Calculated properties

CoBaO3 (010) surface (Cmcm, orthorhombic), 9.6 Å film
functional: DFT-PBEsol
remark: doubtful
electron work function: 3.32 eV

Al3AgTi2 (010) surface (Cmmm, orthorhombic), 18.6 Å film
functional: DFT (LDA)
density of states within about 0.2 eV of the Fermi energy: 0.675 states/eV per atom

chalcopyrite CuBSe2, Cu-site Ga, 1 in 8
functional: r²SCANh
remark: doubtful
net spin magnetization integrated over the cell: 0.250 Bohr magnetons
highest spin magnetic moment among all atomic sites: 0.056 Bohr magnetons

ZnCd2Te3 (Cc, monoclinic), Te-site As (site 2 of 3), 1 in 18
functional: DFT-r2SCAN
remark: doubtful
substitution energy: 1.50 eV

BaGa3Al, (100) film, about 11 Å thick, with In for the outermost Al
functional: HISS
remark: doubtful
density of states within about 0.2 eV of the Fermi energy: 0.428 states/eV per atom

In2AuCoSb2 (R-3m), (11-20) surface, 8.9 Å film
functional: DFT-r2SCAN
electron work function: 4.54 eV

Y6As5Bi (C2/m, monoclinic), neutral H at an interstitial site, 36-atom cell, from the pure elements
functional: DFT-r2SCAN
ΔEf: 1.10 eV

MnGdCsSe3 (Cmcm, orthorhombic)
functional: DFT-r2SCAN
remark: not the ground state
highest spin magnetic moment among all atomic sites: 6.811 Bohr magnetons